Calculated properties

Cd₂N₂Ni₃Pd₃ [P4mm, #99] by MACE-MPA-0 (machine-learned potential) (remark: doubtful: it relaxed to a cell whose proportions differ from the given one's by over 8%) => Voigt–Reuss–Hill shear modulus 34.08 GPa, VRH Young's modulus 94.85 GPa, C11 191.5 GPa, C12 114.8 GPa, C13 131.4 GPa, C33 174.6 GPa
GeRu₂Si [Pmn2₁, #31] by MACE-MPA-0 (machine-learned potential) => Voigt–Reuss–Hill shear modulus 107.6 GPa, VRH Young's modulus 272.9 GPa, Hill-averaged Poisson ratio 0.268, speed of sound (longitudinal, polycrystalline) 6.233 km s⁻¹, transverse wave speed cT in a polycrystalline solid 3.510 km s⁻¹, θD from elastic constants 478.0 K
2H-stannic sulfide by PBE+D3(BJ) => Voigt–Reuss–Hill shear modulus 23.19 GPa, VRH Young's modulus 57.18 GPa, C11 125.7 GPa, C12 32.53 GPa, C13 13.40 GPa
C₂HfNb [P4/mmm, #123], using the TaNbC₂ cell parameters by PET-OMat-S (machine-learned potential) => Voigt–Reuss–Hill shear modulus 202.6 GPa, VRH Young's modulus 501.4 GPa, C11 582.7 GPa, C12 242.4 GPa, C13 132.9 GPa, C33 681.2 GPa
diamond cubic Si [Fd-3m] by PBE => Voigt–Reuss–Hill shear modulus 62.12 GPa, VRH Young's modulus 151.1 GPa, C11 152.5 GPa, C12 56.69 GPa, C44 73.89 GPa [observed: shear modulus = 65 GPa (single crystal, approximate), Young's modulus = 161 GPa (polycrystal), C11 = 165.8 GPa (cubic, 298 K), C12 = 63.93 GPa (298 K), C44 = 79.2 GPa (293 K)]
Ni₃RuSi₈ [Cmmm, #65] by MACE-MPA-0 (machine-learned potential) => Voigt–Reuss–Hill shear modulus 36.36 GPa, VRH Young's modulus 101.4 GPa, Hill-averaged Poisson ratio 0.394, speed of sound (longitudinal, polycrystalline) 6.457 km s⁻¹, transverse wave speed cT in a polycrystalline solid 2.697 km s⁻¹, θD from elastic constants 377.9 K
BaTiO₃ (barium metatitanate) [Pm3̄m, #221], using the BaPbO₃ cell parameters by PBEsol => Voigt–Reuss–Hill shear modulus 52.25 GPa, VRH Young's modulus 117.4 GPa, C11 86.97 GPa, C12 34.53 GPa, C44 82.66 GPa [observed: unstrained BaTiO3 (P4mm): Young's modulus = 110 GPa; unstrained BaTiO3 (tetragonal, P4mm): shear modulus = 67 GPa (293 K, polycrystal average from single-crystal data)]
Al4PAs3 [Amm2] by GFN1-xTB (tight binding) => Voigt–Reuss–Hill shear modulus 30.40 GPa, VRH Young's modulus 79.46 GPa, Hill-averaged Poisson ratio 0.307, empirical Vickers hardness estimate 4.590 GPa, speed of sound (longitudinal, polycrystalline) 5.580 km s⁻¹, transverse wave speed cT in a polycrystalline solid 2.945 km s⁻¹